Simulation summary

amorphous SiO₂ with 4.1 OH per 100 Å² of surface, HfCl4 adsorbed on a full inhibitor layer of methanesulfonic acid (bound by MeSO3H + OH* → CH3SO3* + H2O; 3.4 per nm²), supercell area of 1.45 nm² | transition-state theory on optB88-vdW//r²SCAN+rVV10 (remark: not checked against measurements; one patch of a glass that a learned potential made; the slab has a lower form; with estimated vibrations) | Arrhenius activation energy of molecular desorption at 250 °C: 1.23 eV | lg(k_des/s⁻¹), molecular desorption, T = 150 °C: 4.1 | lg(k_des/s⁻¹), molecular desorption, T = 250 °C: 6.9 | lg(k_des/s⁻¹), molecular desorption, T = 350 °C: 8.8